DFT results

| crystal | space group | theory | remark | result |
|---|---|---|---|---|
| Nb<sub>2</sub>MoAl<sub>7</sub>Co | Cm, #8 | GGA-PBEsol | - | theoretical electronic band gap 0.0 eV |
| Hf<sub>4</sub>CrAlN<sub>2</sub> | P-6m2, #187 | r²SCAN | doubtful | formation energy per atom -0.9 eV/atom |